PBEsol+DMFT predicts that MnFe<sub>3</sub> in Pmma, No. 51 (under uniaxial strain of +1.5% in the [100] direction) has a maximum long-time d-shell magnetic moment in the paramagnetic phase of 1.639 μB and a largest equal-time local magnetic moment of any d shell of 2.519 μB.